HfO₂ [Pca2₁], C incorporated on the O sublattice (C_O), 3-fold Hf-coordinated O site, mean distance 2.10 Å, total magnetic moment 1 μB for q = +1 and 0 μB for q = 0, metastable configuration for q = +1 by HISS (remark: such values missed their lab check) → vertical emission energy if radiative (electron capture at charge +1) 2.07 eV, vertical photoionization energy (electron release from charge 0) 4.49 eV, vertical emission energy if radiative (hole capture at charge 0) 2.48 eV, vertical photoionization energy (hole release from charge +1) 4.89 eV